Simulation summary

Formula	Case	experiment	Theory	Computed min. direct gap [eV]
tetragonal zirconium oxide(100) slab	9.0 Å thin film	ZrO2 (tetragonal, P42/nmc): smallest direct gap 5.87 eV (film, nanostructure, 5 nm layers in Al2O3 nanolaminate, Al2O3 absorption subtracted, optical transmission and reflection)	PBE0@PBE	5.717